| crystal | space group | system | functional | ionization energy [eV] |
|---|---|---|---|---|
| Cs2BaI4 | C2/m | (010) surface, 10.2 Å film | r2SCAN+D4 | 5.86 |